r2SCAN+rVV10 with HSE06 band edges predicts that a GeSe(100)/CaP(10-10) junction, coincidence cell 2 has a valence-band offset (GeSe minus CaP) of -0.725 eV and a conduction-band offset (GeSe minus CaP) of -0.420 eV.
r2SCAN+rVV10 predicts that a PtSi(101)/LaSeF(10-12) stack, coincidence cell 2 has a minimum interfacial distance of 2.39 Å and an interface dipole of 1.76 eV.
r2SCAN+rVV10 with HSE06 band edges gives an IrF3(10-14)/GaAs(110) junction a valence-band offset (IrF3 minus GaAs) of -0.366 eV and a conduction-band offset (IrF3 minus GaAs) of 1.56 eV.
r2SCAN+rVV10 gives a LaRu2(100)/Cu2ZnSnS4(100) stack a minimum interfacial distance of 2.36 Å and an interface dipole of -2.04 eV.
r2SCAN+rVV10 with HSE06 band edges predicts that R32 Ni3Se2(01-12) on P2/c InTaO4(110) (remark: this method failed a lab check: a barrier's change between two metals on one substrate) has a φBn of 2.12 eV and a φBp of 3.24 eV.
DFT-r2SCAN gives amorphous HfO2 with an Ir3Ga overlayer (remark: a learned potential made the glass; this method failed a lab check: effective work function on HfO₂) an EWF of 4.55 eV.
r2SCAN+rVV10 predicts that an YNiBi(110)/AgGaTe2(101) stack has an interface separation energy of 1.28 J/m^2, a minimum interfacial distance of 2.57 Å and an interface dipole of -0.727 eV.
r2SCAN+rVV10 with HSE06 band edges predicts that a vertical GeBi2Te4/PtSTe heterostructure of monolayers (remark: this method failed a lab check: barrier for holes) has a valence-band offset (PtSTe minus GeBi2Te4) of 0.306 eV.
r2SCAN+rVV10 gives Pm-3m LaMg(100) on P4/mbm Hf3Ge2(111) an interface separation energy of 2.34 J/m^2, a minimum interfacial distance of 2.78 Å and an interfacial contact potential of -1.86 eV.
r2SCAN+rVV10 with HSE06 band edges predicts that Fm-3m YSe(100) on I4/mmm Th2N2Te(102) (remark: this method failed a lab check: a barrier's change between two metals on one substrate) has a φBn of 0.435 eV and a φBp of 1.61 eV.
r2SCAN+rVV10 gives a NbRh3(110)/ZrSe3(001) stack (remark: this method failed a lab check: work of separation) an interface separation energy of 2.33 J/m^2.
r2SCAN with HSE06 band edges gives NiZr on amorphous Al2O3 (remark: a learned potential made the glass; doubtful) a φBp of 4.62 eV.
r2SCAN+rVV10 predicts that CoBe3 [Fm-3m] has a crystal density of 4.37 g/cm3, an E_hull (compound itself excluded from the hull) of 87 meV per atom, a cohesive energy of 4.29 eV/atom and a Fermi-level density of states of 0.41 per eV per atom.
r2SCAN+rVV10 predicts that P-3m1 Sb2Te(0001) on P-3m1 SrMg2As2(0001) has a minimum interfacial distance of 2.93 Å and an interface dipole of 0.471 eV.
r2SCAN+rVV10 with HSE06 band edges predicts that a Zn3P2(001)/Cu3NbS4(100) junction has a valence-band offset (Zn3P2 minus Cu3NbS4) of 2.05 eV and a conduction-band offset (Zn3P2 minus Cu3NbS4) of 0.646 eV.
an estimate of the branch point (r2SCAN+rVV10) gives SrGeSe2 [Pmc21] a branch-point energy EBP above the valence-band edge of 0.73 eV.
r2SCAN+rVV10 predicts that a CuGaSe2(110)/ZnSnP2(110) stack has an interface separation energy of 1.55 J/m^2, a minimum interfacial distance of 2.21 Å and an interface dipole of 0.0344 eV.
r2SCAN+rVV10 predicts that CuGePSe [R3m] (partner: MgO(001), face: (1 1 0)) has a work of adhesion Wad on MgO(001) (r2SCAN+rVV10) of 0.29 J/m^2.
r2SCAN+rVV10 with HSE06 band edges predicts that Al(100) on Zn2SnO4(001) [spinel (100)] (remark: this method failed a lab check: a barrier's change between two metals on one substrate) has a φBn of -0.0522 eV and a φBp of 2.87 eV.
r2SCAN+rVV10 predicts that I41/amd YSi2(001) on Fm-3m CaS(100), fit 2 (remark: this method failed a lab check: work of separation) has an interface separation energy of 0.525 J/m^2.
r2SCAN+rVV10 with HSE06 band edges gives P-3m1 MgBr2(0001) on Pnma SrH2(001) a valence-band offset (MgBr2 minus SrH2) of -3.06 eV and a conduction-band offset (MgBr2 minus SrH2) of -1.81 eV.
r2SCAN+rVV10 with HSE06 band edges gives a SrSe(100)/FeF2(001) junction a valence-band offset (SrSe minus FeF2) of -0.347 eV and a conduction-band offset (SrSe minus FeF2) of -1.12 eV.
r2SCAN+rVV10 gives a CdSnAs2(101)/TiO2(100) (P42/mnm) stack an interface separation energy of 0.335 J/m^2, a minimum interfacial distance of 2.28 Å and an interface dipole of -0.612 eV.
r2SCAN+rVV10 predicts that Fm-3m Rb2S(111) on Pm-3m TlCl(110), fit 2 has an interface separation energy of 0.384 J/m^2, a minimum interfacial distance of 2.82 Å and an interface dipole of -2.05 eV.